CsNaMg2P2 [P4mm] by DFT-PBEsol -> average electron effective mass 0.19 m₀